DFT results

* tetragonal HfSi3Ta4 [I4/mcm]: PET-OMat-S (machine-learned potential) (remark: without LO-TO splitting) highest zone-center phonon 407 cm⁻¹
* tetragonal Hf2Rh3Y [P4/mmm]: DFT-PBEsol (remark: without LO-TO splitting) highest zone-center phonon 171 cm⁻¹
* monoclinic Ni4Pt5 [C2/m]: PET-OMat-S (machine-learned potential) (remark: without LO-TO splitting) highest zone-center phonon 209 cm⁻¹
* tetragonal Br2Cl4PtTl2 [I4/mmm]: PET-MAD-S 1.6 (machine-learned potential) (remark: without LO-TO splitting) highest zone-center phonon 317 cm⁻¹
* orthorhombic Al2B2Fe3 [Cmmm]: DFT-PBEsol (remark: without LO-TO splitting) highest zone-center phonon 889 cm⁻¹
* Y3As2Bi [P-3m1]: DFT-PBEsol (remark: without LO-TO splitting) highest zone-center phonon 200 cm⁻¹
* Mg5LaAg4 [P4/mmm]: PET-MAD-S 1.6 (machine-learned potential) (remark: without LO-TO splitting) highest zone-center phonon 252 cm⁻¹
* MgLa2P2 [P4/mbm]: DFT-PBEsol (remark: without LO-TO splitting) highest zone-center phonon 305 cm⁻¹
* cubic NbTaVW [F-43m]: PET-OMat-S (machine-learned potential) (remark: without LO-TO splitting) highest zone-center phonon 230 cm⁻¹
* hexagonal CCaFO3Rb [P-6m2]: SevenNet-0 (machine-learned potential) (remark: without LO-TO splitting) highest zone-center phonon 1409 cm⁻¹
* triclinic O3VZn [P-1]: DFT-PBEsol (remark: without LO-TO splitting) highest zone-center phonon 852 cm⁻¹
* rhombohedral HfS2Sn [R-3m]: DFT-PBEsol (remark: without LO-TO splitting) highest zone-center phonon 349 cm⁻¹
* TiVC [R3m]: PET-OMAD-S (machine-learned potential) (remark: without LO-TO splitting) highest zone-center phonon 701 cm⁻¹
* monoclinic Ca3Ga2Pt4 [C2/m]: DFT-PBEsol (remark: without LO-TO splitting) highest zone-center phonon 246 cm⁻¹
* tetragonal MnTa2W [P4/mmm]: MACE-MPA-0 (machine-learned potential) (remark: without LO-TO splitting) highest zone-center phonon 243 cm⁻¹
* tetragonal Al5Co4Pt [P4/mmm]: DFT-PBEsol (remark: without LO-TO splitting) highest zone-center phonon 412 cm⁻¹
* rhombohedral In2O6SnSr [R-3]: DFT-PBEsol (remark: without LO-TO splitting) highest zone-center phonon 556 cm⁻¹
* tetragonal AuPSr [I-4m2]: DFT-PBEsol (remark: without LO-TO splitting) highest zone-center phonon 311 cm⁻¹
* orthorhombic HfNbO8Ti2 [Cmmm]: SevenNet-l3i5 (machine-learned potential) (remark: without LO-TO splitting) highest zone-center phonon 677 cm⁻¹
* FePd6Zn5 [C2/m]: PET-OMat-S (machine-learned potential) (remark: without LO-TO splitting) highest zone-center phonon 215 cm⁻¹
* WMo2Cr [P4mm]: DFT-PBEsol (remark: without LO-TO splitting) highest zone-center phonon 289 cm⁻¹
* LiScI4 [C2/m]: PET-MAD-S 1.6+D3(BJ) (machine-learned potential) (remark: without LO-TO splitting) highest zone-center phonon 280 cm⁻¹
* hexagonal Pd6Sb3Y2 [P-62m]: DFT-PBEsol (remark: without LO-TO splitting) highest zone-center phonon 235 cm⁻¹
* hexagonal Ag2LaMg [P63/mmc]: PET-OMat-S (machine-learned potential) (remark: without LO-TO splitting) highest zone-center phonon 212 cm⁻¹
* rhombohedral AsB4PSb2 [R3m]: DFT-PBEsol (remark: without LO-TO splitting) highest zone-center phonon 760 cm⁻¹
* cubic AlCuRhSc [F-43m]: DFT-PBEsol (remark: without LO-TO splitting) highest zone-center phonon 291 cm⁻¹
* tetragonal Co3Mn4Ni [I4/mmm]: DFT-PBEsol (remark: without LO-TO splitting) highest zone-center phonon 310 cm⁻¹
* W2IrRh [I4/mmm]: PET-OMat-S (machine-learned potential) (remark: without LO-TO splitting) highest zone-center phonon 216 cm⁻¹
* In4AlPAs4 [I-4m2]: DFT-PBEsol (remark: without LO-TO splitting) highest zone-center phonon 344 cm⁻¹
* monoclinic AlGaIn2S6 [C2/c]: DFT-PBEsol (remark: without LO-TO splitting) highest zone-center phonon 476 cm⁻¹
* cubic Cu2GaMn [Fm-3m]: DFT-PBEsol (remark: without LO-TO splitting) highest zone-center phonon 234 cm⁻¹
* orthorhombic LaO3 [Cmcm]: SevenNet-0 (machine-learned potential) (remark: without LO-TO splitting) highest zone-center phonon 1060 cm⁻¹